Calculated properties

* PdAuSn8 [C222, no. 21]: DFT (PBE) mean atomic volume 26 Å3/atom